Computed values

r²SCAN+rVV10 run on otherwise H-saturated Ge(110), reaction GeH4(g) → GeH3* + H* (dissociative adsorption) at two bonded surface atoms (bare Ge and bare Ge), surface cell area 1.36 nm² finished: r(Ge-Ge), bond formed, in the product geometry = 2.43 angstrom, new H-Ge bond length in the product = 1.54 angstrom